Computed values

[transition-state theory on rev-vdW-DF2//r2SCAN+rVV10] pristine TiN(100), hexafluoroacetylacetone (enol) adsorbed, 1.16 nm² supercell, gas pressure 10 Pa (remark: not checked against measurements): common logarithm of the fraction of sites occupied by the intact molecule at equilibrium at 250 °C, disregarding reactions = 0.0